Computed values

Compound; Case; Method; Activation barrier from the adsorbed reactant [eV]
elementary reaction chain-C6* → CCCCC* + C* over Ru(10-15); chain-C6: a chain of bare carbon atoms; RPBE//rev-vdW-DF2; 1.18
H loss from cyclo[C(CH2CH3)CH2CH2CH2CH2CH2]* to the surface, giving cyclo[C(CH2CH3)CH2CH2CH2CH2CH]* + H*, on Mo(110); -; RPBE//rev-vdW-DF2; 0.27